Simulation summary

Calculations on Cmc21 BaZnF4(110) on I-42d CuInS2(110), fit 2 with r2SCAN+rVV10 yield a W_sep of 0.830 J/m^2, a shortest interatomic distance across the interface of 2.11 Å and an interfacial dipole shift of -0.395 eV.

With r2SCAN+rVV10 with HSE06 band edges, we obtain for TiO2 (100) [P42/mnm] on top of SrAgP (10-14), fit 3 a valence band lineup (TiO2 measured from SrAgP) of -3.17 eV and a conduction band lineup (TiO2 measured from SrAgP) of -0.739 eV.

Calculations on a CoTi/amorphous HfO2 stack with r2SCAN with HSE06 band edges (remark: a learned potential made the glass; doubtful) yield a barrier height Φ_Bp of 4.19 eV.

With a dielectric-dependent hybrid + spin-orbit coupling, we obtain for the junction between Ba0.5Pb0.5Hf0.5Ti0.5O3 and BaHf0.5Sn0.5O3, coherently strained to (001)-oriented Ba0.5Pb0.5Hf0.5Ti0.5O3 a valence band lineup (Ba0.5Pb0.5Hf0.5Ti0.5O3 measured from BaHf0.5Sn0.5O3) of 0.980 eV, a calculated energy gap of Ba0.5Pb0.5Hf0.5Ti0.5O3 of 3.59 eV and a calculated energy gap of BaHf0.5Sn0.5O3 of 6.88 eV.

Calculations on WSi2 (110) grown on SiS2 (010) with r2SCAN+rVV10 (remark: this method failed a lab check: work of separation) yield a W_sep of 0.634 J/m^2.

Calculations on hexagonal ZnS (0001)A [4H polytype] on top of GaP (111)B with r2SCAN+rVV10 with HSE06 band edges yield a valence band lineup (ZnS measured from GaP) of -0.694 eV and a conduction band lineup (ZnS measured from GaP) of 0.535 eV. Experimentally, the interface of ZnS with GaP has a valence band offset of 0.83 eV (GaP's edge is the higher).

With a dielectric-dependent hybrid + spin-orbit coupling, we obtain for the junction between β-AlGaO3 and β-Al0.75In0.25GaO3, coherently strained to (−201)-oriented β-Ga2O3 (remark: this method failed a lab check: barrier for holes) a valence band lineup (β-AlGaO3 measured from β-Al0.75In0.25GaO3) of -0.238 eV.

With r2SCAN+rVV10, we obtain for Pm-3m YZn(100) on Fm-3m CaO(100), fit 2 a shortest interatomic distance across the interface of 2.12 Å and an interfacial dipole shift of 2.40 eV.

Calculations on Pm-3m RuAl(110) on P-4m2 InGaAs2(100) [zincblende (110)] with r2SCAN+rVV10 yield a shortest interatomic distance across the interface of 2.39 Å and an interfacial dipole shift of 0.520 eV.

With r2SCAN+rVV10 with HSE06 band edges, we obtain for the As (01-12)–1L MoTe2 interface (remark: this method failed a lab check: a barrier's change between two contacts, against spectra) a barrier height Φ_Bn of 0.673 eV and a barrier height Φ_Bp of 0.703 eV.

With r2SCAN+rVV10, we obtain for the ThLaTe6 bilayer a normal stiffness K_n of 49.4 GPa/nm, an interlayer shear stiffness of 14.3 GPa/nm and a vdW gap between facing atomic planes of 3.67 Å.

Calculations on Ti(0001) on Hf-ended SrHfO3(101) (orthorhombic perovskite structure) with r2SCAN+rVV10 with HSE06 band edges yield a barrier height Φ_Bn of 1.43 eV.